Simulation summary

At the r²SCAN level, Pb substituting for V in B2 VRu [Pm-3m] (1 in 16) shows an a-axis length of 3.009 Å, a mean distance between the dopant and its 8 nearest neighbours of 2.737 Å and a change in cell volume per atom of 2.337 %. At the r²SCAN level, CaLaPt4In2 [P-6m2] shows an a-axis length of 4.604 Å and a c-axis length of 9.220 Å. According to r²SCAN, triclinic MgPb₆S₇ [#2] has an a-axis length of 5.923 Å, a lattice parameter b of 7.228 Å and a c-axis length of 9.286 Å. According to r²SCAN, Cd4SnS4Se [R3m] has an a-axis length of 3.936 Å and a c-axis length of 48.29 Å. According to r²SCAN, monoclinic TiSn₃S₄Te₄ [#12] has an a-axis length of 12.84 Å, a lattice parameter b of 8.564 Å and a c-axis length of 7.313 Å. According to r²SCAN, Pd3AuSn6 [R-3m] has an a-axis length of 4.416 Å, a c-axis length of 39.43 Å, a D_calc of 9.191 g cm⁻³, a ⟨d_NN⟩ of 2.764 Å and a min. internuclear distance of 2.715 Å. At the GGA-PBEsol level, Zn_Al in monoclinic NaAlF₄ [#11] (1 in 4) shows an a-axis length of 3.685 Å, a lattice parameter b of 5.302 Å, a c-axis length of 7.662 Å, a mean distance between the dopant and its 6 nearest neighbours of 1.948 Å and a change in cell volume per atom of 0.311 %. According to r²SCAN, cubic Sr₂MgZn [#225] has an a-axis length of 8.083 Å. At the r²SCAN level, O_N (site 2 of 4) in orthorhombic Ga₅Al₂N₇ [#44] (7.14% O) shows an a-axis length of 3.166 Å, a lattice parameter b of 22.18 Å, a c-axis length of 4.483 Å, a mean distance between the dopant and its 4 nearest neighbours of 2.004 Å and a change in cell volume per atom of 1.274 %. Measurements on RbMo3S3 (P63/m) find a = 8.959, c = 4.411 Å (Tl2Mo6Se6 type, powder, X-ray diffraction). According to r²SCAN, hexagonal RbMo₃S₃ [#176] has an a-axis length of 9.097 Å and a c-axis length of 4.425 Å. According to r2SCAN+D3(BJ), In_Sn (next to 3 S and 3 Se) in trigonal Hf₂Sn₂S₅Se₃ [#156] (1 in 6) has an a-axis length of 3.684 Å, a c-axis length of 24.26 Å, a mean distance between the dopant and its 6 nearest neighbours of 2.678 Å and a change in cell volume per atom of -0.080 %. According to r²SCAN, hexagonal BaPt₂Au₃ [#191] has an a-axis length of 5.727 Å, a c-axis length of 4.434 Å, a D_calc of 14.74 g cm⁻³, a ⟨d_NN⟩ of 2.856 Å and a mean bond length at the Au site for 8-fold coordination of 2.815 Å. At the r²SCAN level, Sb_Cu in stannite-type Cu₂HgSiTe₄ (1 in 8) shows an a-axis length of 6.365 Å, a c-axis length of 11.59 Å, a mean distance between the dopant and its 4 nearest neighbours of 3.004 Å and a change in cell volume per atom of 4.736 %. According to r²SCAN, Co_Pd in tetragonal TiPd [#123] (1 in 16) has an a-axis length of 2.823 Å, a c-axis length of 3.804 Å, a mean distance between the dopant and its 12 nearest neighbours of 2.726 Å and a change in cell volume per atom of -0.885 %. At the r²SCAN level, P_N (next to 3 Hf and 3 Sc) in trigonal Sc₂HfN₃ [#164] (1 in 12) shows an a-axis length of 3.235 Å, a c-axis length of 7.930 Å, a mean distance between the dopant and its 6 nearest neighbours of 2.411 Å and a change in cell volume per atom of 4.799 %. At the r²SCAN level, In_Mg (next to 8 Mg) in tetragonal Mg₁₄YSc [#123] (7.14% In) (remark: doubtful: the k-mesh, or the interpolation on it, may be too coarse) shows an a-axis length of 6.959 Å, a c-axis length of 7.611 Å, a mean distance between the dopant and its 8 nearest neighbours of 3.032 Å and a change in cell volume per atom of -0.644 %. At the r²SCAN level, Mo_Ti in tetragonal TiWRu₃Co₃ [#99] (1 in 4) shows an a-axis length of 3.702 Å, a c-axis length of 7.405 Å, a mean distance between the dopant and its 12 nearest neighbours of 2.644 Å and a change in cell volume per atom of 0.046 %. At the GGA-PBEsol level, Si_Pb in rock-salt PbS (1 in 16) shows an a-axis length of 5.887 Å, a mean distance between the dopant and its 6 nearest neighbours of 2.846 Å and a change in cell volume per atom of -0.813 %. According to r²SCAN, Au substituting for Zn in Ca3Mg7Zn2 [R-3m] (1 in 8) has an a-axis length of 6.116 Å, a c-axis length of 28.22 Å, a mean distance between the dopant and its 6 nearest neighbours of 2.752 Å and a change in cell volume per atom of 0.018 %. According to r²SCAN, Mn_Ta in trirutile NiTa₂O₆ (1 in 8) has an a-axis length of 4.684 Å, a c-axis length of 9.017 Å, a mean distance between the dopant and its 6 nearest neighbours of 1.922 Å and a change in cell volume per atom of -2.561 %. According to r²SCAN, cubic Hf₄BN₃ [#221] has an a-axis length of 4.591 Å. According to r²SCAN, Fe_Pt (12-fold site) in monoclinic TiPt₂CuAl₂ [#10] (1 in 12) has an a-axis length of 4.665 Å, a lattice parameter b of 7.963 Å, a c-axis length of 5.266 Å, a mean distance between the dopant and its 12 nearest neighbours of 2.818 Å and a change in cell volume per atom of -0.003 %. According to r²SCAN, Ga7AlAs8 [R3] has an a-axis length of 9.851 Å and a c-axis length of 24.11 Å. According to r²SCAN, rhombohedral Pt₃Ni₄ [#166] has an a-axis length of 2.660 Å, a c-axis length of 44.72 Å, a D_calc of 14.91 g cm⁻³, a ⟨d_NN⟩ of 2.528 Å and a min. internuclear distance of 2.458 Å.